First-principles data

Q: What does r²SCAN on HSE06 geometries give for beryllium on the aluminum site (Be_Al) in α-Al2O3 [R-3c] (charge 0, spin 1/2, about C1 symmetry, nucleus: O with 3 Al at 1.87 to 2.00 Å, with the most spin)?
A: The electric quadrupole interaction constant eQV_zz/h of O-17 is -10.8 MHz and the spin-up minus spin-down electron count in the atom's Voronoi cell is 0.675 electrons.

Q: What does r²SCAN on HSE06 geometries give for the fluorine-fluorine pair (F_O–F_O) in rocksalt MgO (charge +1, spin 1/2, about D2h symmetry, nucleus: O with 6 Mg at 2.10 Å, 4.77 Å from the atom with the most spin, mean of 2 alike) (remark: this charge is never the stable one)?
A: The electric quadrupole interaction constant eQV_zz/h of O-17 is -0.39 MHz and the spin-up minus spin-down electron count in the atom's Voronoi cell is 0.004 electrons.

Q: What does r²SCAN on HSE06 geometries give for the aluminum-lithium pair (Al_Hf–Li_i) in monoclinic HfO2 [P2_1/c] (charge +1, spin 1/2, about C1 symmetry, nucleus: O with 1 Al at 1.90 Å, 1 Li at 2.08 Å and 2 Hf at 2.08 to 2.17 Å, 2.63 Å from the atom with the most spin)?
A: The electric quadrupole interaction constant eQV_zz/h of O-17 is 1.25 MHz and the spin-up minus spin-down electron count in the atom's Voronoi cell is 0.020 electrons.

Task: estimate the r²SCAN on HSE06 geometries result for the aluminum-hydrogen pair (Al_Zr–H_i) in ordered Hf0.5Zr0.5O2 [Pc] (polar orthorhombic phase, Hf and Zr in alternate (001) planes, charge +1, spin 1/2, about C1 symmetry, nucleus: O with 1 H at 0.98 Å, 1 Al at 1.93 Å, 1 Hf at 2.37 Å and 1 Zr at 2.61 Å, 2.76 Å from the atom with the most spin) (remark: a lower, rearranged state exists).
Answer: electric quadrupole interaction constant eQV_zz/h of O-17 -5.06 MHz and spin-up minus spin-down electron count in the atom's Voronoi cell 0.021 electrons

Q: What does r²SCAN on HSE06 geometries give for the hafnium-oxygen pair (Hf_Si–O_i) in quartz (SiO2) [P3_221] (charge +2, spin 1, about C1 symmetry, nucleus: O with 2 Si at 1.62 Å, 2.78 Å from the atom with the most spin)?
A: The electric quadrupole interaction constant eQV_zz/h of O-17 is -4.96 MHz and the spin-up minus spin-down electron count in the atom's Voronoi cell is 0.021 electrons.

Task: estimate the r²SCAN on HSE06 geometries result for strontium on the zirconium site (Sr_Zr) in baddeleyite (ZrO2) (charge -1, spin 1/2, about C1 symmetry, nucleus: O with 2 Zr at 2.04 to 2.11 Å, 1 O at 2.09 Å and 1 Sr at 2.38 Å, with the most spin) (remark: this charge is never the stable one).
Answer: electric quadrupole interaction constant eQV_zz/h of O-17 -8.38 MHz and spin-up minus spin-down electron count in the atom's Voronoi cell 0.529 electrons

Task: estimate the r²SCAN on HSE06 geometries result for a hydrogen interstitial defect (H_i) in zircon-type ZrSiO4 (charge 0, spin 1/2, about C1 symmetry, nucleus: O with 1 Si at 1.61 Å and 2 Zr at 2.16 to 2.19 Å, 2.16 Å from the atom with the most spin) (remark: this charge is never the stable one; the sign means little, as η is near 1).
Answer: electric quadrupole interaction constant eQV_zz/h of O-17 -2.60 MHz

Q: What does r²SCAN on HSE06 geometries give for Hf on La's site next to interstitial O in hexagonal La2O3 [P-3m1] (charge 0, spin 1/2, about Cs symmetry, nucleus: O with 1 Hf at 2.02 Å, 1 O at 2.13 Å and 2 La at 2.47 Å, part of the defect, 2.13 Å from the atom with the most spin) (remark: this charge is never the stable one)?
A: The electric quadrupole interaction constant eQV_zz/h of O-17 is -7.74 MHz and the spin-up minus spin-down electron count in the atom's Voronoi cell is 0.455 electrons.